DFT results

Compound & Symmetry & Theory & Remark & Result \\
\hline
Sr3In2As4 & C2/m & r²SCAN & - & hole mass (harmonic mean over directions) 0.400 m_e \\
AlIn2Ga3PAs5 & R3 & r²SCAN & - & hole mass (harmonic mean over directions) 0.159 m_e; median energy of the optical transitions 4.101 eV; energy of mixing from In3Ga3PAs5 and Al3Ga3PAs5 in the R3 structure -0.460 meV/atom \\
triclinic La$_4$InGa$_3$O$_{12}$ & P$\bar{1}$ & GGA-PBEsol & - & hole mass (harmonic mean over directions) 2.546 m_e; energy of mixing from LaInO3 and LaGaO3 in the Pnma structure 16.52 meV/atom \\
triclinic NaTePO$_5$ & P$\bar{1}$ & PBEsol+D3(BJ) & doubtful & hole mass (harmonic mean over directions) 1.207 m_e \\